Simulation summary

Crystal	Symmetry	Functional	Remark	Result
Y₃Si₂	P4/mbm	r2SCAN	the magnetic order is undecided	net spin moment 0.14 μ_B/atom
Na₅YO₄ (101) surface	Pbca	r2SCAN	-	E_surf 0.74 J m-2
Mg₄SiS₆	Cc	Boltzmann transport at a constant relaxation time (r2SCAN's bands fitted to HSE06's, with spin-orbit coupling)	-	n-type power factor anisotropy at 600 K (best-axis peak over worst-axis value at the same doping) 1.1; p-type PF_best/PF_worst at 600 K and the optimal doping for the best axis 69.2; N_v*K* at 600 K for a hole density of 10²¹ cm⁻³ 1.4
Y₅Sn₄	Cmce	phonons alone in r2SCAN, at 300 K	-	electron λ_mfp (300 K, r2SCAN) 6.5 nm